crystal	space group	functional	mass density [g/cm³]	energy relative to competing phases [meV per atom]	cohesive energy [eV atom⁻¹]	electronic DOS g(EF) [per eV per atom]
Fe-Ni compound Fe2Ni3	I4/mmm, #139	DFT (r2SCAN)	8.66	31	4.74	0.62